When La2(C3H2O6)3·6H2O (R32) is calculated with r2SCAN+rVV10, the gap slope with pressure is -42.5 meV/GPa, the theoretical gap slope with log volume is 1.57 eV, the theoretical least direct gap slope with log volume is 1.78 eV and the hydrostatic bulk modulus is 37.0 GPa.